crystal  space group  method  result  experimental value
rhombohedral Li2CaZr2N4  R-3m  hybrid DFT (HSE06)  calculated least direct gap 2.72 eV; calculated band gap with spin-orbit coupling 1.96 eV  -
monoclinic AgCdGaTe3  Cm  HSEsol  calculated least direct gap 0.71 eV; density 5.98 g/cm³; energy above competing phases 22 meV/atom  -
orthorhombic CdGaON  Pca21  hybrid DFT (HSE06)  calculated least direct gap 1.65 eV  -
monoclinic ordered Hf0.5Ti0.5O2  C2  hybrid DFT (HSE06)  calculated least direct gap 4.07 eV; calculated band gap with spin-orbit coupling 3.80 eV  Hf0.5Ti0.5O2 (orthorhombic, Pbcn): optical gap 3.42 eV (film, annealed, indirect allowed transition, XPS Hf:Ti 0.38:0.62, optical absorption)
orthorhombic MnMoN2  Pbcm  DFT (r2SCAN)  calculated least direct gap 0.66 eV  -
trigonal BaSr2Mg2Cu2As2P2  P-31m  hybrid DFT (HSE06)  calculated least direct gap 1.58 eV; density 4.49 g/cm³  -
tetragonal Sr10Ca2Al14O32Te  I-4  hybrid DFT (HSE06)  calculated least direct gap 2.51 eV; calculated band gap with spin-orbit coupling 2.31 eV  -
tetragonal LiBaTeF  P4/nmm  hybrid DFT (HSE06)  calculated least direct gap 3.39 eV; calculated band gap with spin-orbit coupling 3.10 eV  -